Simulation summary

Task: estimate the r²SCAN with semicore states result for a Zn atom (bonded to 4 O at 1.89 to 2.16 Å) in amorphous InGaZnO4 (cooled at 270 K/ps) (defect-free, quenched sample 4) (remark: such values missed their lab check; a learned potential made the glass).
Answer: electric quadrupole interaction constant C_Q(⁶⁷Zn) 40.5 MHz

Q: What does r2SCAN give for a Zn atom (bonded to 4 O; 2.59 Å from the defect) at interstitial H (charge -1; as a hydroxyl; nearest metals In at 2.3 Å, Zn at 2.4 Å, Zn at 2.6 Å, In at 2.7 Å and Zn at 2.7 Å) in amorphous In-Zn oxide (In:Zn = 1:3) (remark: such values missed their lab check; a learned potential made the glass; it may ionize in a larger cell; metals trap two of the electrons, and in HSE06 such forms are almost never as stable as charge +1; the sign means little, as η is near 1)?
A: The electric quadrupole interaction constant C_Q(⁶⁷Zn) is 20.4 MHz and the EFG asymmetry parameter η is 0.99.

Task: estimate the r2SCAN result for a Zn atom (bonded to 4 O; 3.12 Å from the defect) at interstitial H (charge -1; as a hydroxyl; nearest metals Zn at 2.5 Å, Zn at 2.5 Å, Zn at 2.5 Å, Zn at 2.6 Å and Zn at 3.1 Å) in amorphous 1:1:4 indium-gallium-zinc oxide (remark: such values missed their lab check; a learned potential made the glass; metals trap two of the electrons, and in HSE06 such forms are almost never as stable as charge +1).
Answer: electric quadrupole interaction constant C_Q(⁶⁷Zn) 19.0 MHz and EFG asymmetry parameter η 0.72

Task: estimate the LAK on r²SCAN geometries result for a Zn atom (neighbours O at 1.85, 1.94 and 2.09 Å; H at 1.83 Å; nearest metal Zn at 2.69 Å; 1.83 Å from the defect) at an O vacancy holding two H (charge +2; as one H on metal and a hydroxyl; the missing O was bonded to 1 Ga and 3 Zn; nearest metals Ga at 1.9 Å, Zn at 1.9 Å, Zn at 2.1 Å, Zn at 2.8 Å and Zn at 3.3 Å) in amorphous Ga-Zn-O with Ga:Zn = 1:2 (remark: such values missed their lab check; a learned potential made the glass).
Answer: electric quadrupole interaction constant C_Q(⁶⁷Zn) -35.5 MHz and EFG asymmetry parameter η 0.40

Q: What does LAK on r²SCAN geometries give for a Zn atom (neighbours O at 1.94, 1.98 and 1.98 Å; H at 1.61 Å; nearest metal Zn at 2.82 Å; 1.61 Å from the defect) at interstitial H (charge -1; as H on metal; nearest metals Zn at 1.6 Å, Zn at 1.7 Å, In at 2.6 Å, Ga at 2.9 Å and Zn at 3.2 Å) in amorphous 2:1:1 indium-gallium-zinc oxide (remark: such values missed their lab check; a learned potential made the glass; usually not the lowest form at this charge; includes a lasting rearrangement of the glass)?
A: The electric quadrupole interaction constant C_Q(⁶⁷Zn) is 9.1 MHz and the EFG asymmetry parameter η is 0.77.